Calculated properties

Within PBE, calcium indium carbide (CaIn$_2$C$_2$) (P2/m) is found to have a mean atomic volume of 18.5 A^3/atom.

tantalum niobium carbide (TaNbC$_2$) (R-3m) (at 5 GPa) was studied in LDA, where its average DOS within approximately ±0.2 eV of the Fermi level equals 0.326 states/eV per atom, its average v$_F$ equals 7.738 10⁵ m/s and its ΔH relative to P-6m2 equals -280.4 meV/atom.

β-silicon nitride (P6$_3$/m) (+1.6% biaxial strain in the (11-20) plane, other dimensions held) was studied in GFN1-xTB (tight binding), where its strain energy equals 8.106 meV/atom and its average in-plane stress (tensile positive) equals 6.918 GPa.

SnSi5 (P31m) was studied in LDA (remark: doubtful: it includes the strain energy of another functional's geometry), where its enthalpy of formation equals 0.10 eV per atom.